Computed values

Calculations on Cl substituting for Cu at the coincidence interface of Al-terminated θ-CuAl2(001) with TiN(001) (1 solute per 0.72 nm², 1:4 surface unit cell match, twist angle 0°, TiN strain 0.3% and 0.3%) with GGA-PBEsol (remark: not checked against measurements; an idealized interface, with no sites tried inside the TiN; the solute relaxes over 1 Å off that site) yield a lowest segregation energy, referenced to a substitutional site in bulk CuAl$_{2}$ (negative values favour segregation) of -1.03 eV.

With optB88-vdW//rev-vdW-DF2, we obtain for the reaction PtCl* + H* → Pt* + HCl* on Si-terminated PtSi(011) (axes b < a < c) (remark: this method puts whole depositions too far uphill) a reaction energy with each species adsorbed separately of 1.57 eV.

Calculations on TiI3 adsorbed on Si-terminated C49-TiSi2(021) (axes a < c < b) with detailed balance with unit sticking on RPBE//rev-vdW-DF2 (remark: the same calculation in rev-vdW-DF2 missed its lab check on binding energies) yield a lg(k$_{des}$/s⁻¹) at T = 200 °C of 4.9, a lg(k$_{des}$/s⁻¹) at T = 300 °C of 7.2 and a lg(k$_{des}$/s⁻¹) at T = 400 °C of 8.8.

With transition-state theory with Eckart tunneling on PW6B95-D3(BJ)//ωB97X-D3(BJ), we obtain for the gas-phase reaction MoCp2 + SiH3OH → MoH(OSiH3)Cp2 (second reactant: a molecular model of a lone silanol, in its smallest model; surface modeled: silica) (remark: not checked against measurements; needs a change of spin, so may be far slower) a log10 of the singlet-channel high-pressure limiting rate coefficient in cm³ molecule⁻¹ s⁻¹ at 100 °C of -19.1, a log10 of the singlet-channel high-pressure limiting rate coefficient in cm³ molecule⁻¹ s⁻¹ at 200 °C of -18.4, a log10 of the singlet-channel high-pressure limiting rate coefficient in cm³ molecule⁻¹ s⁻¹ at 300 °C of -17.9 and a log10 of the singlet-channel high-pressure limiting rate coefficient in cm³ molecule⁻¹ s⁻¹ at 400 °C of -17.5.

Calculations on the gas-phase dissociative electron attachment e⁻ + BHMe2 → BHMe + CH3⁻ with ωB97M-V//ωB97X-D3(BJ) (remark: not checked against measurements) yield a minimum energy thermochemically required for the reaction at 0 K of 4.47 eV.

With r²SCAN, we obtain for an In atom (with a share of the trapped electrons; neighbours O at 2.04, 2.19, 2.32 and 2.40 Å; nearest metal In at 2.90 Å; 5.04 Å from the defect) at an O vacancy holding one H (charge -1; as H on metal; the missing O was bonded to 3 In; nearest metals In at 2.0 Å, In at 2.2 Å, In at 2.3 Å, Ga at 3.2 Å and Zn at 3.6 Å) in amorphous InGaZnO4 of low density (4.75 g/cm³) (remark: such values missed their lab check, which had only other elements; a learned potential made the glass; it may ionize in a larger cell; metals trap two of the electrons, and in HSE06 such forms are almost never as stable as charge +1) a ¹¹⁵In NMR quadrupolar coupling parameter C_Q of -377 MHz and an electric field gradient asymmetry parameter of 0.71.

With ωB97M-V//r2SCAN+rVV10, we obtain for the reaction Si-H* + SiMe3(NMe2) → Si-SiMe3* + HNMe2 (SiMe3(NMe2) = (dimethylamino)trimethylsilane) on Si(100)-(2×1), with one NH2 and one H on each dimer, and every NH2 on the same side of the row (1.18 nm² cell) (remark: r2SCAN+rVV10 missed its lab check on barriers; a higher saddle may lie on the way; the saddle covers only part of the step) an activation energy E$_{a}$ referenced to the adsorbed state of 1.44 eV and a ΔE$_{TS}$ (vs. separated reactants) of 0.82 eV.

Calculations on a surface O atom (bonded to H and 2 Hf; 0.3 Å below the adsorbate-free surface's top heavy atom) beside intact adsorbed SF6 on hydroxylated m-HfO$_{2}$($\bar{1}$11) slab with 2.3 singly coordinated and 2.3 bridge-bonded OH groups per nm² of surface (coverage 0.76 × 10¹⁴ cm⁻²) with r2SCAN+rVV10 yield an O-H bond distance of 0.96 Å, a d$_{min}$(O–Hf) of 2.19 Å and a maximum O–Hf bond length of 2.29 Å.

With CCSD(T)//ωB97X-D3(BJ), we obtain for the reaction TiOF(g) → TiO(g) + F(g) (remark: not checked against measurements; some of this molecule's thresholds have a large triples correction) a bond dissociation energy (BDE) at 0 K of 5.91 eV.

Calculations on the etch step (*O)SiF3 + CF2(g) → SiF3-CF2-*O (CF2 inserting into the Si-O back bond; once the site has reacted with 2 HF) on SiO$_{2}$(101) (α-cristobalite, 4.9 F/nm²) (A$_{cell}$ = 1.63 nm²) with r2SCAN+rVV10 yield a highest occupied level of the slab relative to the vacuum level before reaction of -9.17 eV, a pre-reaction lowest unoccupied energy level of the slab with respect to vacuum of -2.26 eV and a change Δp in the outward component of the cell's electric dipole moment from the starting surface to the activated complex of 0.16 e Å.

Calculations on the reaction [C6H5N]H* + Hf(NMe2)4 → [C6H5N]Hf(NMe2)3* + HNMe2 (Hf(NMe2)4 = tetrakis(dimethylamido)hafnium) at a full inhibitor layer of aniline (bound by aniline + OH* → C6H6N* + H2O; 2.7 per nm²), less one molecule per cell, on amorphous TiO$_{2}$ with 4.1 OH/nm² (supercell area 1.46 nm², p$_{gas}$ = 10 Pa) with transition-state theory on HSE06-D3(BJ)//r2SCAN+rVV10 (remark: not checked against measurements; one patch of a glass that a learned potential made; with estimated vibrations) yield a log₁₀ of the net reaction rate per surface site (s⁻¹) at 150 °C, side reactions ignored of -6.1, a log₁₀ of the net reaction rate per surface site (s⁻¹) at 250 °C, side reactions ignored of -2.4 and a log₁₀ of the net reaction rate per surface site (s⁻¹) at 350 °C, side reactions ignored of -0.9.

With LAK + Landauer transport, we obtain for the bcc Mo(110) / Ca-terminated CrB-type CaSi(010) junction (listed from the bottom up, matched at 15:6 surface cells, strained by up to 0.5%, each crystal's close-packed rows turned from the last one's by 19°) (remark: the same calculation in r2SCAN missed its lab check on sharp joins of pure metals; an idealized interface; may not be converged; sensitive to the cell, as the crystal has few channels; a lower structure may exist) an AR of 11.9 fΩ m², a mean reflection coefficient for electrons arriving from the bottom Mo layer of 94.2 %, a mean reflection probability, electrons incident from upper CaSi of 55.6 % and a Landauer conductance per unit area of 0.06322 ×10¹⁵ S/m².